{"formula": "triclinic Zr15HfO32", "sg": "P1, no. 1", "case": "(010) slab", "xc": "r2SCAN", "E_surf [J/m²]": 1.50}
{"formula": "U2NiC3", "sg": "Pnma", "case": "(103) surface", "xc": "r2SCAN", "E_surf [J/m²]": 1.87}
{"formula": "orthorhombic As2Se5", "sg": "Fdd2, no. 43", "case": "(100) slab", "xc": "r2SCAN", "E_surf [J/m²]": 0.24}
{"formula": "cubic In32BP31", "sg": "P-43m, no. 215", "case": "(110) slab", "xc": "r2SCAN", "E_surf [J/m²]": 0.69}
{"formula": "monoclinic ZnCu2SiTe2Se2", "sg": "C2, no. 5", "case": "(30-1) slab", "xc": "r2SCAN+rVV10", "E_surf [J/m²]": 0.55}
{"formula": "Fe2WO6", "sg": "P42/mnm", "case": "(201) surface", "xc": "r2SCAN", "E_surf [J/m²]": 0.90}
{"formula": "Zr2Se3S3", "sg": "Pm", "case": "(001) surface", "xc": "r2SCAN+D4", "E_surf [J/m²]": 0.12}
{"formula": "CeSiO4", "sg": "I41/amd", "case": "(100) surface", "xc": "r2SCAN", "E_surf [J/m²]": 0.78}
{"formula": "AcPd2Al5", "sg": "Immm", "case": "(103) surface", "xc": "r2SCAN", "E_surf [J/m²]": 1.20}
{"formula": "trigonal FeBi2O6", "sg": "P321, no. 150", "case": "(10-10) slab", "xc": "r2SCAN+U+rVV10", "E_surf [J/m²]": 0.96}
{"formula": "hexagonal Fe3Mn2Ge", "sg": "P63/mmc, no. 194", "case": "(11-22) slab", "xc": "r2SCAN", "E_surf [J/m²]": 1.79}
{"formula": "trigonal AlCrVC", "sg": "P-3m1, no. 164", "case": "(10-10) slab", "xc": "r2SCAN", "E_surf [J/m²]": 2.08}